First-principles data

We ran r²SCAN on BaScAlO4 (Imma) and found that its enthalpy of formation is -3.19 eV atom⁻¹. When α-O (C2/m) (-1.5% biaxial strain in the (100) plane) is calculated with rVV10+SOC, the maximum atom-resolved spin moment is 0.809 μ_B and the magnitude of the largest atomic orbital magnetic moment is 0.001 μ_B. When SrAu3Pb (P4/nmm) is calculated with PBEsol, the K<sub>0</sub> is 67 GPa. When Sr2UMgO6 (Fm-3m) is calculated with PBEsol, the minimum optical phonon frequency ω<sub>min</sub> at the Γ point (imaginary modes negative) is -175.3 cm-1, the ⟨ε<sub>∞</sub>⟩ is 4.116, the long-wavelength index of refraction (isotropic average) is 2.029 and the signed birefringence (n<sub>ε</sub> − n<sub>ω</sub>) is 0.000. We ran vdW-DF on W<sub>3</sub>MoO<sub>12</sub> (Pmmm) (+1.6% biaxial strain in the (010) plane) and found that its strain energy per atom is 8.876 meV/atom and its average in-plane normal stress (+ tensile, − compressive) is 6.131 GPa. We ran PBEsol on Ag4Mg5Al (P4/mmm) (remark: doubtful) and found that its density of electronic states g(E) within roughly 0.2 eV on either side of the Fermi level is 0.310 states/eV per atom. When C<sub>16</sub>H<sub>28</sub>CuN<sub>2</sub>O<sub>2</sub> (C2/c) (-2.25% biaxial strain in the (100) plane) is calculated with Hartree-Fock, the maximum atom-resolved spin moment is 0.930 μ_B. We ran DD-RSH-CAM on MoH<sub>3</sub>F<sub>3</sub> (R3m) and found that its calculated lowest direct bandgap is 6.211 eV. We ran r²SCAN on Ba<sub>2</sub>PdS (R-3m) (on the lattice of Ba2PdSe) and found that its G<sub>Hill</sub> is 18.01 GPa, its Young's modulus (Voigt–Reuss–Hill average) is 44.77 GPa, its elastic constant C<sub>11</sub> is 51.61 GPa, its elastic constant C<sub>12</sub> is 15.77 GPa and its elastic constant C<sub>13</sub> is 18.62 GPa. When Co<sub>5</sub>PdAl<sub>6</sub> (Cmmm) (+0.5% uniaxial strain along [010]) is calculated with PBEsol+DMFT, the largest local d moment surviving at long times in the paramagnet is 0.279 μ_B, the maximum equal-time d-shell moment is 1.343 μ_B and the quasi-particle mass in units of the bare band mass is 1.516. When NiAs-type titanium monotelluride (at 4.5 GPa) is calculated with r²SCAN, the unit-cell parameter a is 3.627 Å, the c is 7.149 Å, the ρ is 7.156 g/cm^3, the avg. NN distance r<sub>NN</sub> is 2.753 Å, the minimum distance from Ti to its nearest neighbors is 2.753 Å and the maximum first-shell bond length around titanium is 2.753 Å. Measurements on TiTe (hP4, P63/mmc) at ambient pressure find a = 3.84 Å. When Cs<sub>3</sub>LiPd<sub>2</sub>H<sub>4</sub> (Amm2) is calculated with PBEsol, the minimum optical phonon frequency ω<sub>min</sub> at the Γ point (imaginary modes negative) is -222.6 cm-1.